First-principles data

## Cd2SiTe4 (space group I-4)
r2SCAN+rVV10 results
theoretical Eg^dir: 1.48 eV

## Ga2O3 (space group P2_1)
DFT (r2SCAN) results
E_f: -2.06 eV atom⁻¹
experiment: Ga2O3 (β, monoclinic, C2/m): formation enthalpy = -1089.1 kJ/mol

## Rb2NiF6 (space group Fm-3m)
PBEsol, harmonic results
lowest zone-centre optic phonon wavenumber calculated with PBEsol (negative when imaginary): 79 cm⁻¹
ω_max(Γ) (PBEsol, no NAC): 632 cm⁻¹
min ωph(q) over cell-doubling q (PBEsol, < 0 if imaginary): 40 cm⁻¹
largest imaginary phonon frequency from PBEsol (shown as negative, 0 if none): 0 cm⁻¹
maximum phonon frequency (PBEsol): 657 cm⁻¹
average phonon frequency (PBEsol): 259 cm⁻¹

## HfCaO3 (space group Cmcm)
DFT (PBE) results
net spin moment: 0.00 μB/atom

## AcYFr2S4 (space group R-3m)
hybrid DFT (HSE06) results
theoretical band gap: 3.23 eV

## SnInTe (space group R-3m)
vdW-DF3-opt2 results
mass per unit volume: 5.51 g/cm3
energy relative to competing phases: 48 meV per atom
total DOS at the Fermi energy: 0.01 per eV per atom

## Si3O4NF (space group Cm)
DFT (r2SCAN) results
shear modulus G: 41 GPa
Young's modulus of elasticity: 100 GPa

## Sn3Se2Br2 (space group P2_1/m)
DFT (r2SCAN) results
mean atomic volume: 31.1 A^3/atom